First-principles data

According to HSE, As on C's site next to interstitial C in C (space group Fd-3m) (charge +2, spin 1/2, about Cs symmetry, nucleus: C with 3 C at 1.31 to 1.43 Å, part of the defect and with the most spin) has an A(¹³C) principal value (smallest in magnitude) of 48.0 MHz, a ¹³C hyperfine principal value A2 (intermediate in magnitude) of 50.0 MHz, a ¹³C hyperfine tensor eigenvalue with the largest absolute value of 256 MHz and a core polarisation term of the ¹³C isotropic HFCC of -80.3 MHz. According to HSE, a pair made of a substitutional phosphorus impurity at the silicon site and a missing carbon atom in 3C-SiC (space group F-43m) (3C polytype, charge 0, spin 1/2, about Cs symmetry, nucleus: C with 4 Si at 1.87 to 1.88 Å, 1.87 Å from the atom with the most spin) has an A(¹³C) principal value (smallest in magnitude) of 34.3 MHz, a ¹³C hyperfine principal value A2 (intermediate in magnitude) of 35.0 MHz, a ¹³C hyperfine tensor eigenvalue with the largest absolute value of 45.0 MHz and a core polarisation term of the ¹³C isotropic HFCC of -2.51 MHz.